Simulation summary

We ran r2SCAN meta-GGA on La2GaSn (P21/m) and found that its La 5d PDOS per atom integrated over occupied states is 2.1, its mean energy of the filled lanthanum 5d states measured from the Fermi level is -1.53 eV, its La 4f PDOS per atom integrated over occupied states is 0.1, its mean energy of the filled lanthanum 4f states measured from the Fermi level is -1.21 eV, its Ga 4s PDOS per atom integrated over occupied states is 1.2 and its mean energy of the filled gallium 4s states measured from the Fermi level is -5.91 eV.
We ran r2SCAN+U on Co1 O6 Sb2 (P4_2/mnm) and found that its O 2p PDOS per atom integrated over occupied states is 5.1 and its barycentre of the filled part of the O 2p band referenced to the valence band edge Ev is -3.53 eV.
We ran r2SCAN+U+rVV10 on Br6 Cd1 Cs2 Cu1 (I4/mmm) and found that its Br 4p PDOS per atom integrated over occupied states is 5.6 and its barycentre of the filled part of the Br 4p band referenced to the valence band edge Ev is -1.59 eV.
We ran r2SCAN meta-GGA on Al1 La2 Mg1 (Fm-3m) and found that its La 5d PDOS per atom integrated over occupied states is 2.5, its mean energy of the filled lanthanum 5d states measured from the Fermi level is -1.38 eV, its La 4f PDOS per atom integrated over occupied states is 0.1, its mean energy of the filled lanthanum 4f states measured from the Fermi level is -0.80 eV, its Al 3p PDOS per atom integrated over occupied states is 2.3 and its mean energy of the filled aluminum 3p states measured from the Fermi level is -1.27 eV.
When MnIr5Ga4 (P4/mmm) is calculated with r2SCAN meta-GGA, the Mn 3d PDOS per atom integrated over occupied states is 5.5, the mean energy of the filled manganese 3d states measured from the Fermi level is -2.88 eV, the Ir 5d PDOS per atom integrated over occupied states is 8.1, the mean energy of the filled iridium 5d states measured from the Fermi level is -3.46 eV, the Ga 4s PDOS per atom integrated over occupied states is 1.0 and the mean energy of the filled gallium 4s states measured from the Fermi level is -8.59 eV.
We ran r2SCAN+rVV10 on Ge1 Li1 Sb1 Te3 (P3m1) and found that its Ge 4s PDOS per atom integrated over occupied states is 1.9, its barycentre of the filled part of the Ge 4s band referenced to the valence band edge Ev is -7.32 eV, its Ge 4p PDOS per atom integrated over occupied states is 2.1, its Sb 5s PDOS per atom integrated over occupied states is 1.9, its barycentre of the filled part of the Sb 5s band referenced to the valence band edge Ev is -8.87 eV and its Sb 5p PDOS per atom integrated over occupied states is 2.7.
When BaIn6Ge2 (P4/mmm) is calculated with r2SCAN meta-GGA, the Ge 4s PDOS per atom integrated over occupied states is 1.5, the mean energy of the filled germanium 4s states measured from the Fermi level is -8.15 eV, the Ge 4p PDOS per atom integrated over occupied states is 3.0 and the mean energy of the filled germanium 4p states measured from the Fermi level is -2.76 eV.
When P2 Sn1 Zn1 (P-4m2) is calculated with r2SCAN meta-GGA, the Zn 3d PDOS per atom integrated over occupied states is 10, the barycentre of the filled part of the Zn 3d band referenced to the valence band edge Ev is -6.84 eV, the Sn 5s PDOS per atom integrated over occupied states is 1.3, the barycentre of the filled part of the Sn 5s band referenced to the valence band edge Ev is -8.38 eV, the Sn 5p PDOS per atom integrated over occupied states is 2.2 and the P 3p PDOS per atom integrated over occupied states is 4.1.
We ran r2SCAN meta-GGA on Cu1 Ni6 Sb1 (P-6m2) and found that its Ni 3d PDOS per atom integrated over occupied states is 8.9, its mean energy of the filled nickel 3d states measured from the Fermi level is -1.89 eV, its Cu 3d PDOS per atom integrated over occupied states is 9.8, its mean energy of the filled copper 3d states measured from the Fermi level is -2.63 eV, its Sb 5s PDOS per atom integrated over occupied states is 1.6 and its mean energy of the filled antimony 5s states measured from the Fermi level is -11.12 eV.
We ran r2SCAN meta-GGA on Ag1 La6 Pd1 (I4/mmm) and found that its La 5d PDOS per atom integrated over occupied states is 2.2, its mean energy of the filled lanthanum 5d states measured from the Fermi level is -1.19 eV, its La 4f PDOS per atom integrated over occupied states is 0.1, its mean energy of the filled lanthanum 4f states measured from the Fermi level is -0.96 eV, its Pd 4d PDOS per atom integrated over occupied states is 9.2 and its mean energy of the filled palladium 4d states measured from the Fermi level is -3.10 eV.
When F8 Pa1 Rb2 Tl1 (I-4m2) is calculated with r2SCAN meta-GGA, the Rb 4p PDOS per atom integrated over occupied states is 6.0, the barycentre of the filled part of the Rb 4p band referenced to the valence band edge Ev is -7.73 eV, the Tl 6s PDOS per atom integrated over occupied states is 1.9, the barycentre of the filled part of the Tl 6s band referenced to the valence band edge Ev is -1.43 eV, the Tl 6p PDOS per atom integrated over occupied states is 0.4 and the barycentre of the filled part of the Tl 6p band referenced to the valence band edge Ev is -2.88 eV.
When As3 Co5 Sr1 (Cmcm) is calculated with r2SCAN meta-GGA, the Co 3d PDOS per atom integrated over occupied states is 7.9, the mean energy of the filled cobalt 3d states measured from the Fermi level is -2.31 eV, the As 4s PDOS per atom integrated over occupied states is 1.6, the mean energy of the filled arsenic 4s states measured from the Fermi level is -12.36 eV, the As 4p PDOS per atom integrated over occupied states is 4.0 and the mean energy of the filled arsenic 4p states measured from the Fermi level is -4.66 eV.
We ran r2SCAN meta-GGA on In1 Mn4 N2 Zn1 (P-6m2) and found that its In 5p PDOS per atom integrated over occupied states is 2.4, its mean energy of the filled indium 5p states measured from the Fermi level is -3.97 eV, its N 2p PDOS per atom integrated over occupied states is 4.4 and its mean energy of the filled nitrogen 2p states measured from the Fermi level is -5.30 eV.
We ran r2SCAN meta-GGA on Hf3 Mn1 N8 Sc3 (R-3m) and found that its N 2p PDOS per atom integrated over occupied states is 4.2 and its mean energy of the filled nitrogen 2p states measured from the Fermi level is -4.06 eV.
We ran r2SCAN meta-GGA on Ca1 F8 Tl2 (C2/m) and found that its Tl 6s PDOS per atom integrated over occupied states is 0.6, its barycentre of the filled part of the Tl 6s band referenced to the valence band edge Ev is -4.21 eV, its Tl 6p PDOS per atom integrated over occupied states is 0.5, its barycentre of the filled part of the Tl 6p band referenced to the valence band edge Ev is -2.14 eV, its F 2p PDOS per atom integrated over occupied states is 5.6 and its barycentre of the filled part of the F 2p band referenced to the valence band edge Ev is -1.10 eV.
We ran r2SCAN meta-GGA on Cu1 Ge3 La2 Rh2 (Amm2) and found that its Cu 3d PDOS per atom integrated over occupied states is 9.7, its mean energy of the filled copper 3d states measured from the Fermi level is -3.40 eV, its Ge 4s PDOS per atom integrated over occupied states is 1.3, its mean energy of the filled germanium 4s states measured from the Fermi level is -9.03 eV, its Ge 4p PDOS per atom integrated over occupied states is 2.9 and its mean energy of the filled germanium 4p states measured from the Fermi level is -3.07 eV.
When Fe1 Mg2 Pt9 (P4/mmm) is calculated with r2SCAN meta-GGA, the Fe 3d PDOS per atom integrated over occupied states is 6.4, the mean energy of the filled iron 3d states measured from the Fermi level is -4.10 eV, the Pt 5d PDOS per atom integrated over occupied states is 9.0 and the mean energy of the filled platinum 5d states measured from the Fermi level is -3.45 eV.
We ran r2SCAN meta-GGA on Ti2NiPdAu2Al2 (P-4m2) and found that its Au 5d PDOS per atom integrated over occupied states is 9.5, its mean energy of the filled gold 5d states measured from the Fermi level is -5.90 eV, its Al 3p PDOS per atom integrated over occupied states is 2.7 and its mean energy of the filled aluminum 3p states measured from the Fermi level is -3.75 eV.
We ran r2SCAN+rVV10 on As1 F1 S1 (P2_1/m) and found that its As 4s PDOS per atom integrated over occupied states is 1.7, its barycentre of the filled part of the As 4s band referenced to the valence band edge Ev is -9.21 eV, its As 4p PDOS per atom integrated over occupied states is 2.0, its barycentre of the filled part of the As 4p band referenced to the valence band edge Ev is -3.65 eV, its S 3p PDOS per atom integrated over occupied states is 4.2 and its barycentre of the filled part of the S 3p band referenced to the valence band edge Ev is -2.27 eV.
We ran r2SCAN+U on Mo1 O2 (Fm-3m) and found that its Mo 4d PDOS per atom integrated over occupied states is 3.7, its barycentre of the filled part of the Mo 4d band referenced to the valence band edge Ev is -3.37 eV, its O 2p PDOS per atom integrated over occupied states is 4.9 and its barycentre of the filled part of the O 2p band referenced to the valence band edge Ev is -3.78 eV.
When Pt3 Si1 Sr3 (C2/m) is calculated with r2SCAN meta-GGA, the Pt 5d PDOS per atom integrated over occupied states is 9.3, the mean energy of the filled platinum 5d states measured from the Fermi level is -3.12 eV, the Si 3p PDOS per atom integrated over occupied states is 3.1 and the mean energy of the filled silicon 3p states measured from the Fermi level is -3.75 eV.
We ran r2SCAN meta-GGA on Ni1 S4 Se3 Y8 (R-3m) and found that its Y 4d PDOS per atom integrated over occupied states is 2.2, its Ni 3d PDOS per atom integrated over occupied states is 8.8, its mean energy of the filled nickel 3d states measured from the Fermi level is -2.12 eV, its Se 4p PDOS per atom integrated over occupied states is 4.6, its mean energy of the filled selenium 4p states measured from the Fermi level is -4.93 eV and its S 3p PDOS per atom integrated over occupied states is 4.7.
We ran r2SCAN meta-GGA on Ba4Y2Cu6O13 (Pmmm) and found that its Ba 5p PDOS per atom integrated over occupied states is 5.9, its mean energy of the filled barium 5p states measured from the Fermi level is -11.36 eV, its Y 4d PDOS per atom integrated over occupied states is 1.2, its mean energy of the filled yttrium 4d states measured from the Fermi level is -3.76 eV, its Cu 3d PDOS per atom integrated over occupied states is 9.3 and its mean energy of the filled copper 3d states measured from the Fermi level is -2.61 eV.
We ran r2SCAN+rVV10 on Cu2 La1 O4 Sb2 Se2 (I4/mmm) and found that its Sb 5s PDOS per atom integrated over occupied states is 1.7, its mean energy of the filled antimony 5s states measured from the Fermi level is -7.85 eV, its Sb 5p PDOS per atom integrated over occupied states is 1.5, its mean energy of the filled antimony 5p states measured from the Fermi level is -5.16 eV, its O 2p PDOS per atom integrated over occupied states is 4.9 and its mean energy of the filled oxygen 2p states measured from the Fermi level is -4.43 eV.
When Ca2 Ni12 P7 (P-6) is calculated with r2SCAN meta-GGA, the Ni 3d PDOS per atom integrated over occupied states is 8.9, the mean energy of the filled nickel 3d states measured from the Fermi level is -2.48 eV, the P 3p PDOS per atom integrated over occupied states is 4.0 and the mean energy of the filled phosphorus 3p states measured from the Fermi level is -5.24 eV.
We ran r2SCAN meta-GGA on Ba2 Cd1 H6 O6 (P2_1/c) and found that its Ba 5p PDOS per atom integrated over occupied states is 5.9, its barycentre of the filled part of the Ba 5p band referenced to the valence band edge Ev is -10.42 eV, its Cd 4d PDOS per atom integrated over occupied states is 9.9, its barycentre of the filled part of the Cd 4d band referenced to the valence band edge Ev is -6.03 eV, its O 2p PDOS per atom integrated over occupied states is 5.2 and its barycentre of the filled part of the O 2p band referenced to the valence band edge Ev is -2.23 eV.
We ran r2SCAN+rVV10 on C6H6ClNO2 (P2_1/c) and found that its C 2p PDOS per atom integrated over occupied states is 2.6, its barycentre of the filled part of the C 2p band referenced to the valence band edge Ev is -5.44 eV, its H 1s PDOS per atom integrated over occupied states is 0.6, its barycentre of the filled part of the H 1s band referenced to the valence band edge Ev is -6.15 eV, its O 2p PDOS per atom integrated over occupied states is 4.4 and its barycentre of the filled part of the O 2p band referenced to the valence band edge Ev is -4.05 eV.
When Bi2 K2 S1 Sc2 (I4/mmm) is calculated with r2SCAN+rVV10, the Bi 6p PDOS per atom integrated over occupied states is 4.2, the mean energy of the filled bismuth 6p states measured from the Fermi level is -1.64 eV, the S 3p PDOS per atom integrated over occupied states is 4.8 and the mean energy of the filled sulfur 3p states measured from the Fermi level is -4.77 eV.
We ran r2SCAN meta-GGA on C2 Hf1 Sb2 Zr3 (P3m1) and found that its Sb 5p PDOS per atom integrated over occupied states is 3.5 and its mean energy of the filled antimony 5p states measured from the Fermi level is -3.37 eV.
We ran r2SCAN+rVV10 on Pa1 Rb2 S4 Sr1 (P2/m) and found that its Rb 4p PDOS per atom integrated over occupied states is 6.0, its barycentre of the filled part of the Rb 4p band referenced to the valence band edge Ev is -12.07 eV, its Pa 6d PDOS per atom integrated over occupied states is 2.3, its Pa 5f PDOS per atom integrated over occupied states is 1.8, its barycentre of the filled part of the Pa 5f band referenced to the valence band edge Ev is -1.24 eV and its S 3p PDOS per atom integrated over occupied states is 4.9.
When Al1 Ba3 Sn2 (Pnma) is calculated with r2SCAN meta-GGA, the Ba 5p PDOS per atom integrated over occupied states is 6.0, the mean energy of the filled barium 5p states measured from the Fermi level is -14.13 eV, the Al 3p PDOS per atom integrated over occupied states is 2.5, the mean energy of the filled aluminum 3p states measured from the Fermi level is -2.51 eV, the Sn 5s PDOS per atom integrated over occupied states is 1.6 and the mean energy of the filled tin 5s states measured from the Fermi level is -6.86 eV.
When Cs1 F8 H2 Ru1 (C2/m) is calculated with r2SCAN meta-GGA, the F 2p PDOS per atom integrated over occupied states is 5.5 and the barycentre of the filled part of the F 2p band referenced to the valence band edge Ev is -2.95 eV.